Calculated properties

monoclinic diarsenic triselenide in P2₁/c, monoclinic, Pb_As defect (site 2 of 2), substitution level 1/16 | r2SCAN+D3(BJ) (remark: doubtful) | substitution energy: 0.08 eV
Ag2 Se2 Sn1 Te1 in Cm, monoclinic, Bi_Te defect, substitution level 1/6 | DFT (PBEsol) | substitution energy: 0.68 eV
C8 Si5 W3 in Pm, monoclinic, N_C defect (site 6 of 8), substitution level 1/16 | TM (remark: doubtful: it includes the strain energy of another functional's geometry) | substitution energy: -1.01 eV
Pt3 S3 Se5 Zr1 in Pm, monoclinic, P_S defect (next to 2 Pt and 1 Zr), substitution level 1/6 | r2SCAN meta-GGA (remark: doubtful: it includes the strain energy of another functional's geometry) | substitution energy: 1.59 eV
Br2 Co1 O2 Sr2 in I4/mmm, tetragonal, P_O defect, substitution level 1/10 | HSE06+D3(BJ) | substitution energy: 6.40 eV
2H beta-gallium monoselenide, Ru_Ga defect, substitution level 1/16 | HSE06+D3(BJ) (remark: doubtful: it includes the strain energy of another functional's geometry) | substitution energy: 2.74 eV
Ti3Ir2Sn3 in P-62m, Zr substituting for Ti, 1 in 9 | r2SCAN meta-GGA | substitution energy: -0.15 eV
Nb15 Rh1 in Pm-3m, cubic, Zr_Nb defect (site 4 of 4), substitution level 1/30 | HSE06 hybrid DFT (remark: doubtful: it includes the strain energy of another functional's geometry) | substitution energy: 0.44 eV
In1 Sc7 in Fm-3m, cubic, Lu_Sc defect (next to 2 In and 10 Sc), substitution level 1/28 | r2SCAN meta-GGA | substitution energy: 0.05 eV
NbC in P63/mmc, V substituting for Nb (site 1 of 2), 1 in 24 | r2SCAN meta-GGA | substitution energy: 0.75 eV
N1 Sc1 Zr1 in P3m1, trigonal, O_N defect, substitution level 1/9 | OFR2 (remark: doubtful: it includes the strain energy of another functional's geometry) | substitution energy: -1.62 eV
chalcopyrite zinc germanium diphosphide in I-42d, tetragonal, Co_Ge defect, substitution level 1/8 | HSE06 hybrid DFT (remark: doubtful: it includes the strain energy of another functional's geometry) | substitution energy: 1.56 eV
Mg2PN3 in Cmc21, Bi substituting for P, 1 in 8 | PET-OMat-S (machine-learned potential) | substitution energy: 6.77 eV
B1 Cu1 Se2 in Pna2₁, orthorhombic, Cl_Se defect (site 1 of 2), substitution level 1/16 | HSE06 hybrid DFT (remark: doubtful: it includes the strain energy of another functional's geometry) | substitution energy: 1.47 eV
Ni1 Rh2 Zn3 in P-3m1, trigonal, Ga_Zn defect (next to 1 Ni, 7 Rh and 6 Zn), substitution level 1/18 | PET-MAD-S 1.6 (machine-learned potential) | substitution energy: -0.85 eV
B1 Ga4 In1 P6 in P3m1, trigonal, Ge_P defect (site 5 of 6), substitution level 1/24 | r2SCAN+rVV10 | substitution energy: 1.84 eV
InGa2As3 in Pmm2, Al substituting for Ga (site 2 of 3), 1 in 8 | r2SCAN meta-GGA | substitution energy: -0.34 eV
B2 CoGa, Sn_Co defect, substitution level 1/16 | N12 | substitution energy: 3.44 eV
Magnéli phase Ti₈O₁₅, F_O defect (site 14 of 15), substitution level 1/30 | HSE06 hybrid DFT (remark: doubtful: the cell isn't fully relaxed) | substitution energy: -0.53 eV
Mg1 Pb2 Se3 in P-3m1, trigonal, Te_Se defect (next to 6 Pb), substitution level 1/12 | r2SCAN meta-GGA | substitution energy: 0.62 eV
Cu1 Si1 Y1 in P6₃/mmc, hexagonal, La_Y defect, substitution level 1/8 | HSE06 hybrid DFT | substitution energy: 0.33 eV
Pt2 W1 in Immm, orthorhombic, Na_W defect, substitution level 1/9 | r2SCAN+D3(BJ) | substitution energy: 1.33 eV
B3 Ru2 in P6₃/mmc, hexagonal, Na_Ru defect, substitution level 1/16 | BEEF-vdW (remark: doubtful: it includes the strain energy of another functional's geometry) | substitution energy: 5.04 eV
stannite Ag₂CdGeSe₄, Hg_Ag defect, substitution level 1/8 | SevenNet-l3i5 (machine-learned potential) | substitution energy: -0.10 eV
Ba1 Co1 Si2 in Pmmn, orthorhombic, Sr_Ba defect, substitution level 1/8 | HSE06 hybrid DFT (remark: doubtful: it includes the strain energy of another functional's geometry) | substitution energy: 0.08 eV
TaWS2Se2 in Pm, Cl substituting for Se (site 1 of 4), 1 in 8 | MS1 (remark: doubtful: it includes the strain energy of another functional's geometry) | substitution energy: 0.82 eV
MgCd3SeTe3 in Amm2, Cl substituting for Se, 1 in 4 | PET-OMAD-S (machine-learned potential) | substitution energy: 0.00 eV
Hf1 N2 Sc1 in P4/mmm, tetragonal, Bi_Hf defect, substitution level 1/8 | HSE06 hybrid DFT | substitution energy: 7.82 eV
CuAlTe2 in I-42d, Ni substituting for Cu, 1 in 8 | r2SCAN+rVV10 (remark: doubtful: it includes the strain energy of another functional's geometry) | substitution energy: 0.74 eV
Ga9 Ir2 in Pc, monoclinic, Si_Ga defect (site 4 of 9), substitution level 1/36 | PET-OMat-S (machine-learned potential) | substitution energy: 0.22 eV
Co4 Pt1 Ti1 in F-43m, cubic, Rh_Co defect, substitution level 1/16 | MACE-MPA-0 (machine-learned potential) | substitution energy: 0.17 eV
GaTaO₄ (gallium orthotantalate) in Cmmm, orthorhombic, N_O defect (next to 1 Ga and 2 Ta), substitution level 1/16 | r2SCAN meta-GGA | substitution energy: 4.87 eV